With r2SCAN+rVV10, we obtain for the reaction Hf(NMe2)4 → C8H23HfN4* + H* (by C-H scission; Hf(NMe2)4 = tetrakis(dimethylamido)hafnium) at a full inhibitor layer of diethyl disulfide (bound by Et2S2 → 2 C2H5S*; 2.7 per nm²), less one molecule per cell, on W(110) (clean surface) (surface cell area 1.48 nm²) (remark: not checked against measurements; an unconfirmed saddle) a saddle-point energy relative to the isolated reactants of -0.29 eV, an activation barrier relative to the adsorbed state of 0.62 eV and an E_TS(inhibited) − E_TS(uninhibited), each at its best site of 3.32 eV. With r2SCAN+rVV10, we obtain for the reaction Ru(tmm)(CO)3 → Ru(tmm)(CO)2* + CO (Ru(tmm)(CO)3 = tricarbonyl(trimethylenemethane)ruthenium) at a full inhibitor layer of octylphosphonic acid (bound by OctPO3H2 + NH2* → PC8H18O3* + NH3; 4.3 per nm²), less one molecule per cell, on amorphous Si₃N₄ with surface densities of 4.3 NH₂ and 4.3 NH per nm² (surface cell area 1.16 nm²) (remark: not checked against measurements; a lower path may exist; a structure isn't fully relaxed; energies may be too low, as the slab itself rearranged; from a constrained structure, not a true saddle; its edge-sharing tetrahedra may be unusually reactive; one patch of a glass that a learned potential made; the reference layer relaxed to a lower form; the slab has a lower form) a saddle-point energy relative to the isolated reactants of 6.14 eV, an activation barrier relative to the adsorbed state of 6.84 eV and an E_TS(inhibited) − E_TS(uninhibited), each at its best site of 5.22 eV. Calculations on the reaction Ru(EtCp)2 → C14H17Ru* + H* (by C-H scission; Ru(EtCp)2 = bis(ethylcyclopentadienyl)ruthenium) on bare Cu(110) (1.08 nm² cell) with optB88-vdW//r2SCAN+rVV10 (remark: r2SCAN+rVV10 missed its lab check on barriers) yield a saddle-point energy relative to the isolated reactants of -0.08 eV. With r2SCAN+rVV10, we obtain for the reaction Mo(CO)6 → Mo(CO)5* + CO* at a full inhibitor layer of methanesulfonic acid (bound by MeSO3H → CH3SO3* + ½ H2; 5.6 per nm²), less one molecule per cell, on clean TiN(100) surface (surface cell area 1.78 nm²) (remark: not checked against measurements; a surface atom is drawn up, over an unknown barrier; from a constrained structure, not a true saddle; its electronic state is in doubt) a saddle-point energy relative to the isolated reactants of 3.25 eV, an activation barrier relative to the adsorbed state of 4.10 eV and an E_TS(inhibited) − E_TS(uninhibited), each at its best site of 4.33 eV. With ωB97M-V//r2SCAN+rVV10, we obtain for the reaction [C7H5O2]* + HfCl4 → Cl* + [C7H5O2]HfCl3* at a full inhibitor layer of benzoic acid (bound by PhCOOH + OH* → C7H5O2* + H2O; 5.0 per nm²), less one molecule per cell, on amorphous HfO₂ with 6.7 OH/nm² (surface cell area 1.19 nm²) (remark: not checked against measurements; an unconfirmed saddle; one patch of a glass that a learned potential made) a saddle-point energy relative to the isolated reactants of -0.33 eV and an activation barrier relative to the adsorbed state of 0.32 eV. Calculations on the reaction O-H* + MoCl5 → O-MoCl4* + HCl at a full inhibitor layer of (dimethylamino)dimethyl(3,3,3-trifluoropropyl)silane (bound by SiMe2(C2H4CF3)(NMe2) + H* → SiC5H10F3* + C2H7N; 2.1 per nm²) on amorphous SiO₂ with 4.1 OH/nm² (surface cell area 1.45 nm²) with r2SCAN+rVV10 (remark: not checked against measurements; an unconfirmed saddle; one patch of a glass that a learned potential made; the slab has a lower form) yield a saddle-point energy relative to the isolated reactants of 0.48 eV, an activation barrier relative to the adsorbed state of 1.11 eV and an E_TS(inhibited) − E_TS(uninhibited), each at its best site of 0.89 eV. Calculations on the reaction MoF6 → MoF5* + F* on Ir(111) (clean surface) (surface cell area 1.02 nm²) with optB88-vdW//r2SCAN+rVV10 (remark: r2SCAN+rVV10 missed its lab check on barriers; a higher saddle may lie on the way; the saddle may be that of another motion) yield a saddle-point energy relative to the isolated reactants of -0.23 eV. With rev-vdW-DF2//r2SCAN+rVV10, we obtain for the reaction RuO4 → RuO3* + O* at a full inhibitor layer of octylphosphonic acid (bound by OctPO3H2 → PC8H18O3* + ½ H2; 5.7 per nm²), less one molecule per cell, on Ru(0001) (clean surface) (surface cell area 1.57 nm²) (remark: not checked against measurements; a structure isn't fully relaxed; from a constrained structure, not a true saddle; other bonds change too; the reference layer relaxed to a lower form; the top may be a constrained point on the way into the layer) a saddle-point energy relative to the isolated reactants of -0.85 eV and an E_TS(inhibited) − E_TS(uninhibited), each at its best site of 3.69 eV. Calculations on the reaction [C6H5N]H* + Ru(EtCp)2 → [C6H5N]Ru(EtCp)* + EtCpH (Ru(EtCp)2 = bis(ethylcyclopentadienyl)ruthenium) at a full inhibitor layer of aniline (bound by aniline + OH* → C6H6N* + H2O; 3.8 per nm²), less one molecule per cell, on disordered RuO2 layer on Ru(0001), with 3.8 OH per nm² (a model of ruthenium's native oxide) (1.57 nm² cell) with r2SCAN+rVV10 (remark: not checked against measurements; one patch of a glass that a learned potential made) yield a saddle-point energy relative to the isolated reactants of 1.99 eV and an activation barrier relative to the adsorbed state of 3.27 eV. With r2SCAN+rVV10, we obtain for the reaction Ru(cymene)(chd) → C16H21Ru* + H* (by C-H scission; Ru(cymene)(chd) = (1,3-cyclohexadiene)(p-cymene)ruthenium) on Mo(110) (clean surface) (surface cell area 1.12 nm²) (remark: this method missed its lab check on barriers; crowded by its periodic images) a saddle-point energy relative to the isolated reactants of -3.57 eV.